DFT results

Compound  Symmetry  Theory  Remark  top zone-centre optical mode [cm-1]
Li₂MgS₄Si  Pmn2₁, orthorhombic  PET-OMat-S (machine-learned potential)  without LO-TO splitting  518